r2SCAN gives a neutral Sr-on-La antisite (site 1 of 2) in Sr3La3Si4 (C2) (30-atom cell) an electronic density of states near the Fermi level (within about 0.4 eV) of 0.620 states/eV per atom.